DFT results

a shorted capacitor of wurtzite Al0.67Sc0.33N (0001) between Ti-ended TiN(111) electrodes, 8 cation planes thick, ordered alloy with zigzag chains of the rarer cation, rock-salt TiN strained to fit the film, single domain, with Y in place of all the outermost cations at its top interface, polarized toward the top interface, planes counted from the interface that the polarization points away from by r2SCAN+rVV10 (remark: not checked against measurements; the electrode is strained by up to 5.6%; an interface reacted) => average cation charge from Bader analysis in cation layer 7 1.58 e, average cation charge from Bader analysis in cation layer 8 1.48 e